NiAs-type SnAu, Ag at the Au position (Ag_Au), 4.17% Ag | r²SCAN | lattice parameter a: 4.348 angstrom | c-axis length: 5.602 angstrom | average nearest-neighbor distance at the 8-coordinate dopant site: 2.873 angstrom | relative change in mean atomic volume: -0.310 %
Ni11CoFe2Mn2 (#47), Cu at the Fe position (Cu_Fe), 1 in 4 | PBEsol | lattice parameter a: 3.490 angstrom | lattice parameter b: 6.986 angstrom | c-axis length: 7.021 angstrom | average nearest-neighbor distance at the 12-coordinate dopant site: 2.471 angstrom | relative change in mean atomic volume: -0.143 %